Calculated properties

methylated amorphous SiO2 (a model of SiOCH), with 2.8 Si-CH3 and 1.4 OH per nm², bis(dimethylamino)dimethylsilane adsorbed, 1.45 nm² cell | r2SCAN+rVV10 (remark: one patch of a glass that a learned potential made; the slab may have a lower form) | shortest distance from the molecule's N to the surface's H 1.60 Å | net Bader charge of the adsorbed molecule 0.10 e
aminated monoclinic HfO2(001) with 3.8 × 10¹⁴ cm⁻² bridging NH2 and 3.8 × 10¹⁴ cm⁻² bridging OH, (dimethylamino)trimethylsilane adsorbed, simulation cell cross-section 1.06 nm² | r2SCAN+rVV10 (remark: the slab has a lower form) | shortest distance from the molecule's N to the surface's H 2.10 Å | net Bader charge of the adsorbed molecule 0.02 e
a-Si3N4 surface bearing 4.3 NH2 groups and 4.3 NH groups per nm², bis(diethylamino)silane adsorbed, simulation cell cross-section 2.33 nm² | r2SCAN+rVV10 (remark: one patch of a glass that a learned potential made; the slab has a lower form) | shortest distance from the molecule's N to the surface's H 2.17 Å | net Bader charge of the adsorbed molecule 0.00 e